Computed values

r²SCAN+rVV10 run on half-Heusler BiErNi (remark: 4f moments left out) finished: net magnetic moment μ = 0.00 μ_B/atom